Formula	System	Method	Remark	Result
pristine (1̄11) facet of m-HfO₂	O atom (bonded to Mo, and to Hf of the surface) of intact adsorbed MoO2Cl2, coverage 0.76 per nm²	HSE06 ΔSCF on r2SCAN+rVV10 geometries	not checked against measurements	O 1s core-level shift with respect to Mo-bound O in gaseous MoO₂Cl₂ -2.37 eV
monoclinic ZrO₂	V_Zr-Ti_Zr associate, in its lowest form at each charge	HSE	not checked against measurements	min eig(Pij), elastic dipole tensor, q = -4, EF − E_VBM = 0 (positive for expansion) -2.6 eV; intermediate principal value of the elastic dipole tensor (positive = expansive) for charge state -4, Fermi level at the VBM 2.3 eV; highest principal component of the elastic dipole tensor, P_max (charge state -4, Fermi level at the valence band maximum, positive for expansion of the host) 19.1 eV
solid SiBr4	molecular crystal, space group P21/c, 4 formula units per primitive cell	r2SCAN+rVV10//rev-vdW-DF2	the same calculation in rev-vdW-DF2 missed its lab check on differences between like compounds; melting and decomposition are ignored	log10 of the vapor pressure in Pa at -50 °C 0.6; log10 of the vapor pressure in Pa at 0 °C 2.9; log10 of the vapor pressure in Pa at 25 °C 3.8; log10 of the vapor pressure in Pa at 50 °C 4.5; temperature for a sublimation pressure of 1 Torr 254 K
reactant complex of the gas-phase abstraction Ni(EtCp)2 + H → Ni(cyclo[C(CHCH3)CHCHCHCH])(EtCp) + H2	doublet	PBE0-D3(BJ)//ωB97X-D3(BJ)	not checked against measurements	H − H(separated reactants) at 298 K -74.7 kJ/mol